* FeMn₄Ta₅ (#123), at 16 GPa: PBEsol reflectance at 589 nm 60.86 %, refractive index at a wavelength of 589 nm 5.290, extinction coefficient k at 589 nm 3.808, refractive index at a wavelength of 193 nm 1.378, extinction coefficient k at 193 nm 3.270
* MoScBa₂O₆ (#12), on the lattice of Ca2ScMoO6: PBEsol reflectance at 589 nm 9.607 %, refractive index at a wavelength of 589 nm 1.898, extinction coefficient k at 589 nm 0.031, refractive index at a wavelength of 193 nm 2.631, extinction coefficient k at 193 nm 0.367
* cerium fluorosulfide (#129): PBEsol reflectance at 589 nm 22.50 %, refractive index at a wavelength of 589 nm 2.776, extinction coefficient k at 589 nm 0.265, refractive index at a wavelength of 193 nm 2.909, extinction coefficient k at 193 nm 1.646 [measured: refractive index = 2.03 (at 589 nm, middle principal value)]
* copper germanium sulfide (#8), Cm order: r²SCAN reflectance at 589 nm 26.54 %, refractive index at a wavelength of 589 nm 2.868, extinction coefficient k at 589 nm 0.809, refractive index at a wavelength of 193 nm 2.315, extinction coefficient k at 193 nm 1.601
* B2 RuTi, +4.5% shear strain between [110] and [001]: PBEsol reflectance at 589 nm 58.76 %, refractive index at a wavelength of 589 nm 5.031, extinction coefficient k at 589 nm 3.525, refractive index at a wavelength of 193 nm 0.871, extinction coefficient k at 193 nm 2.646
* HfTiP (P-62m), +1% uniaxial strain along [11-20], other dimensions held: r²SCAN reflectance at 589 nm 61.54 %, refractive index at a wavelength of 589 nm 3.021, extinction coefficient k at 589 nm 3.905, refractive index at a wavelength of 193 nm 2.322, extinction coefficient k at 193 nm 2.067
* Mg4GaSn5 (P4/mmm), +1% uniaxial strain along [110]: r²SCAN reflectance at 589 nm 71.57 %, refractive index at a wavelength of 589 nm 2.485, extinction coefficient k at 589 nm 4.777, refractive index at a wavelength of 193 nm 0.236, extinction coefficient k at 193 nm 2.055
* CeTeF (#129): r²SCAN reflectance at 589 nm 28.27 %, refractive index at a wavelength of 589 nm 3.144, extinction coefficient k at 589 nm 0.600, refractive index at a wavelength of 193 nm 1.337, extinction coefficient k at 193 nm 1.803
* Sn₂PbSrO₆ (#121), +3% biaxial strain in the (100) plane: HSE06+BSE reflectance at 589 nm 16.77 %, refractive index at a wavelength of 589 nm 2.387
* ordered InAs₀.₈₇₅Sb₀.₁₂₅ (#146): PBEsol reflectance at 589 nm 51.21 %, refractive index at a wavelength of 589 nm 4.607, extinction coefficient k at 589 nm 2.517, refractive index at a wavelength of 193 nm 0.901, extinction coefficient k at 193 nm 2.315
* PtNO₂F₆ (#65), at 8 GPa: r2SCAN+D3(BJ) reflectance at 589 nm 14.44 %, refractive index at a wavelength of 589 nm 2.118, extinction coefficient k at 589 nm 0.424, refractive index at a wavelength of 193 nm 2.217, extinction coefficient k at 193 nm 0.783
* Ti2VSi2 (P4/mbm), on the lattice of Hf2VSi2: SCAN+rVV10 reflectance at 589 nm 51.41 %, refractive index at a wavelength of 589 nm 3.378, extinction coefficient k at 589 nm 2.940, refractive index at a wavelength of 193 nm 1.943, extinction coefficient k at 193 nm 2.683